Calculations on NaAuC₂ (space group P4/mmm, tetragonal) with r²SCAN yield an enthalpy of formation of 0.2 eV/atom.
With r²SCAN, we obtain for Sc2Co4GaGe3 (space group P-4m2) an enthalpy of formation of -0.4 eV/atom.